Calculated properties

Crystal	System	Method	Remark	Result
aminated (001) surface of monoclinic HfO2 with bridging NH2 and OH densities of 3.8 and 3.8 nm⁻², respectively	reaction O-H* + MoO2Cl2 → O-MoO2Cl* + HCl, slab cell with a surface area of 1.06 nm²	r²SCAN+rVV10	the saddle may be that of another motion; the slab has a lower form	Bader charge of the reacting H atom at the transition state 0.62 e; Bader charge of the reacting Mo atom at the transition state 2.47 e; Bader charge of the reacting Cl atom at the transition state -0.47 e
α-cristobalite SiO2(101) with 4.9 single silanols per nm²	reaction O-H* + Ru(tmm)(CO)3 → O-Ru(CO)3(tmm·H)* (Ru(tmm)(CO)3 = tricarbonyl(trimethylenemethane)ruthenium) at a full inhibitor layer of (dimethylamino)trimethylsilane (bound by SiMe3(NMe2) + H* → SiC3H9* + C2H7N; 2.5 per nm²), 1.63 nm² cell	ωB97M-V//r²SCAN+rVV10	not checked against measurements	reaction energy (from the separated reactants to the adsorbed products) 0.65 eV
bare (100) face of TiN	reaction Ru(cymene)(chd) → Ru(chd)* + cymene* (Ru(cymene)(chd) = (1,3-cyclohexadiene)(p-cymene)ruthenium) at a full inhibitor layer of bis(dimethylamino)dimethylsilane (bound by SiMe2(NMe2)2 → SiC4H12N* + C2H6N*; 1.1 per nm²), A = 1.78 nm², P = 10 Pa	transition-state theory on rev-vdW-DF2//r²SCAN+rVV10	not checked against measurements; from a constrained structure, not a true saddle; its electronic state is in doubt; the final products' energy is unknown; with estimated vibrations	log10 of the net rate per site in s⁻¹, ignoring competing reactions (150 °C) -57.3; log10 of the net rate per site in s⁻¹, ignoring competing reactions (250 °C) -46.8; log10 of the net rate per site in s⁻¹, ignoring competing reactions (350 °C) -39.7
pristine Ru(0001)	reaction Ta(NtBu)(NMe2)3 → C10H26N4Ta* + H* (by C-H scission; Ta(NtBu)(NMe2)3 = (tert-butylimido)tris(dimethylamido)tantalum) at a full inhibitor layer of butanethiol (bound by BuSH → C4H9S* + ½ H2; 5.7 per nm²), less one molecule per cell,, slab cell with a surface area of 1.57 nm²	rev-vdW-DF2//r²SCAN+rVV10	not checked against measurements; an unconfirmed saddle	transition-state energy (relative to the separated reactants) 1.93 eV; activation barrier (from the adsorbed state) 2.59 eV; shift of the transition-state energy by the inhibitor (inhibited less uninhibited surface, each at its best site) 4.71 eV